Benchmark for AgNO3 (R-3c)

Lattice constant a: calculated: PBEsol 5.091 Å; LDA 5.019 Å; HSE06 5.224 Å; r²SCAN 5.155 Å; PBE 5.213 Å | expt.: 5.174 Å (calcite type (NaNO3 structure), hexagonal cell, 483 K); 5.203 Å (calcite type (NaNO3 structure), hexagonal cell, 437 K); 5.168 Å (calcite type, 423 K)
Lattice constant c: calculated: r²SCAN 17.04 Å; PBEsol 16.98 Å; PBE 17.71 Å; HSE06 17.7 Å; LDA 16.26 Å | expt.: 17.018 Å (calcite type (NaNO3 structure), hexagonal cell, 483 K); 17.045 Å (calcite type (NaNO3 structure), hexagonal cell, 437 K); 16.903 Å (calcite type, 423 K)